Computed values

| crystal | method | remark | result |
|---|---|---|---|
| film of orthorhombic YGe (010) on cubic Xe (110) | r2SCAN+rVV10 with HSE06 band edges | this method failed a lab check: a barrier's change between two metals on one substrate | electron barrier 0.84 eV; hole barrier 6.13 eV |
| amorphous Ga0.6Al0.4O1.5 on a GaN substrate | r2SCAN with hybrid band edges | a learned potential made the glass; this method failed a lab check: barrier for electrons | electron barrier 1.032 eV |